DFT results

## Na<sub>2</sub>TiO<sub>3</sub> (sodium titanium oxide) (space group C2/c, monoclinic), hole transport
r2SCAN with spin–orbit coupling results
S at carrier concentration 1e+18 cm⁻³ and T = 900 K: 860 μV K⁻¹
S at carrier concentration 1e+19 cm⁻³ and T = 900 K: 662 μV K⁻¹
S at carrier concentration 1e+20 cm⁻³ and T = 900 K: 464 μV K⁻¹
S at carrier concentration 1e+21 cm⁻³ and T = 900 K: 270 μV K⁻¹

## InAsF6 (space group R-3), holes
r2SCAN with spin–orbit coupling results
remark: The holes are so heavy that they may hop rather than move in bands, which the calculation assumes
S at carrier concentration 1e+18 cm⁻³ and T = 900 K: 860 μV K⁻¹
S at carrier concentration 1e+19 cm⁻³ and T = 900 K: 662 μV K⁻¹
S at carrier concentration 1e+20 cm⁻³ and T = 900 K: 463 μV K⁻¹
S at carrier concentration 1e+21 cm⁻³ and T = 900 K: 263 μV K⁻¹

## MgIn<sub>2</sub>SnAs<sub>4</sub> (magnesium indium tin arsenide) (space group I-42m, tetragonal), electron carriers
r2SCAN with spin–orbit coupling results
remark: The undoped crystal's own electrons and holes change the coefficient by 10 μV/K or more up to 10¹⁸ per cm³ at 900 K, and the second set's often at heavier doping and lower temperature too. Those values hang on the gap, and on giving electrons and holes the same relaxation time. r2SCAN usually makes a gap too narrow. HSE06 gives these bands a gap of 0.85 eV
S at carrier concentration 1e+18 cm⁻³ and T = 900 K: -261 μV K⁻¹
S at carrier concentration 1e+19 cm⁻³ and T = 900 K: -132 μV K⁻¹

## Sr<sub>6</sub>CaHf(BO<sub>3</sub>)<sub>6</sub> (space group R-3, rhombohedral), hole transport
r2SCAN with spin–orbit coupling results
remark: The holes are so heavy that they may hop rather than move in bands, which the calculation assumes
S at carrier concentration 1e+18 cm⁻³ and T = 900 K: 846 μV K⁻¹
S at carrier concentration 1e+19 cm⁻³ and T = 900 K: 648 μV K⁻¹
S at carrier concentration 1e+20 cm⁻³ and T = 900 K: 450 μV K⁻¹
S at carrier concentration 1e+21 cm⁻³ and T = 900 K: 251 μV K⁻¹